Formula & Space group & Theory & Remark & Average altermagnetic spin splitting (HSE06) [eV] \\
\hline
LiRuO3 & R3c & a study of an altermagnet's splitting in HSE06 (with r²SCAN's k-mesh correction) & from a coarse k-mesh & 0.083 \\
NiTcO$_{2}$(OH)$_{2}$ & Fdd2 & a study of an altermagnet's splitting in HSE06 (with r²SCAN's k-mesh correction) & from a coarse k-mesh & 0.062 \\